r2SCAN run on nonpolar orthorhombic Pbcn HfO2 co-doped with 12.5% Al on the cation sublattice and 6.25% F on the anion sublattice, stress-free, one quasi-random Hf28Al4O60F4 cell (remark: not checked against measurements) finished: theoretical VBM–CBM gap (counting any defect levels) = 5.21 eV
r²SCAN+rVV10 run on P42/nmc tetragonal Hf0.5Zr0.5O2, Ga on 6.25% of cation sites, compensating O vacancies on 1.56% of O sites, clamped to the polar phase's (001) plane at -1% biaxial strain, in its own lowest orientation, one quasi-random Hf15Zr15Ga2O63 cell (remark: not checked against measurements) finished: theoretical VBM–CBM gap (counting any defect levels) = 4.65 eV
HSE06 run on t-ZrO2 (space group P42/nmc) with 6.25% Y on cation sites, 1.56% compensating V_O and 1.56% uncompensated V_O, each per O site, stress-free, one quasi-random Zr30Y2O62 cell (remark: not checked against measurements) finished: theoretical VBM–CBM gap (counting any defect levels) = 2.06 eV
r2SCAN run on HfO2:Sr (6.25 cat%) in the monoclinic P21/c phase with compensating V_O on 3.12% of sites, stress-free, one quasi-random Hf30Sr2O62 cell (remark: not checked against measurements) finished: theoretical VBM–CBM gap (counting any defect levels) = 4.03 eV
HSE06 on r²SCAN+rVV10 geometries run on monolayer PtS2 on a polar monolayer of α-In2Se3, 2×2 on √3×√3 cells, rotated by 30°, the polar layer strained to fit, the polar layer's dipole towards PtS2, which lies on its fourfold side (remark: not checked against measurements) finished: theoretical VBM–CBM gap = 1.32 eV
LDA run on a 3-layer stack of MoSe2 in AbA BaB AbA stacking, sites lettered from the bottom, anions in capitals (remark: not checked against measurements) finished: theoretical VBM–CBM gap = 0.91 eV
HSE06 on r²SCAN+rVV10 geometries run on Pca2_1 ZrO2:(La,Y) with 3.12% La and 3.12% Y on the cation sublattice and 1.56% charge-compensating V_O on the O sublattice, stress-free, one quasi-random Zr30LaYO63 cell, uniform polarization reversal with oxygen crossing the cation planes, through Pbcm finished: theoretical VBM–CBM gap (at the transition state) = 4.82 eV
LDA run on germanium-doped Hf0.25Zr0.75O2 in the polar Pca2_1 phase, Ge on 3.12% of cation sites, stress-free, one quasi-random Zr24Hf7GeO64 cell (remark: not checked against measurements) finished: theoretical VBM–CBM gap (counting any defect levels) = 3.74 eV